Simulation summary

| compound | space group | method | remark | enthalpy of formation [eV atom⁻¹] |
|---|---|---|---|---|
| rhombohedral BiInS<sub>3</sub> (bismuth indium sulfide) | R-3, no. 148 | MACE-MPA-0 (machine-learned potential) | - | -0.42 |
| Nb3C | Cmcm | optB86b-vdW | doubtful: it includes the strain energy of another functional's geometry | -0.17 |
| triclinic Lu<sub>2</sub>IClBr<sub>4</sub> | P1, no. 1 | r2SCAN+D3(BJ) | - | -2.26 |
| tetragonal ordered Ta<sub>0.5</sub>Nb<sub>2.5</sub>Ru | I4/mmm, no. 139 | r2SCAN+SOC | - | -0.23 |